Mg8SbAs3N2 in Amm2; r²SCAN; cell volume per atom: 17.4 Å^3/atom